r²SCAN gives CsPt4P2 (space group Cmmm) an rms group velocity of electrons at the Fermi energy of 5.28 10⁵ m/s and an intermediate-to-minimum plasma frequency ratio of 4.2.

r2SCAN+rVV10 gives Tl2(IO3)I (space group P-1) a total magnetic moment per atom of 0.00 μ_B/atom.

r²SCAN predicts that Y3AlS6 (space group R3) has an atomic volume of 23.1 Å³ per atom.

HSE06 predicts that WMoSeS3 (space group P3m1) has a calculated lowest direct bandgap of 2.02 eV.

r²SCAN predicts that β-gallium oxyhydroxide has a clamped-ion dielectric permittivity ε(∞) of 3.64.

r²SCAN gives NaCa3Cd4 (space group P4/mmm) an enthalpy of formation of -0.28 eV/atom.

HSE06 predicts that K2TlInTe4 (space group I-42m) has a calculated energy band gap of 1.06 eV.

r²SCAN predicts that Cu2Th3P2O4 (space group R-3m) has a total magnetic moment per atom of 0.00 μ_B/atom.

r2SCAN+rVV10 gives orthorhombic InS (space group Pnnm) a density ρ of 5.15 g/cc, an E_hull (compound itself excluded from the hull) of -35 meV per atom and a cohesive energy of 3.57 eV/atom. In the lab, it shows a density of 5.2 g/cm³ (orthorhombic, 298 K).

r²SCAN gives L21 HfMnRh2 an atomic volume of 15.6 Å³ per atom.

r2SCAN+rVV10 gives Ba2IrPdI (space group P-6m2) an atomic volume of 32.2 Å³ per atom.

Boltzmann equation in r2SCAN+rVV10 gives PdPt2S6 (space group P-3m1) (temperature: 300) a lattice thermal conductivity (κ_xx + κ_yy + κ_zz)/3 at room temperature (r2SCAN, BTE) of 71.69 W/m·K.

r²SCAN gives Ca5Si2N6 (space group C2/m) an atomic volume of 14.2 Å³ per atom.

PBE predicts that Mg3Pd2AuH3 (space group Pmmm) has a density ρ of 7.14 g/cc, an E_hull (compound itself excluded from the hull) of 51 meV per atom, a cohesive energy of 2.83 eV/atom and a D(E_F) of 0.22 per eV per atom.

r²SCAN predicts that LiGeAsTe (space group Pca21) has a total magnetic moment per atom of 0.00 μ_B/atom.

r²SCAN predicts that Nb2Se (space group P4/nmm) has a width of the hyperbolic energy window of 0.00 eV, a chroma of 6, a perceptual lightness L* of 75, an a* value of 2, a b* of 5 and a lowest plasma energy ħω_p over all polarisations of 1.60 eV.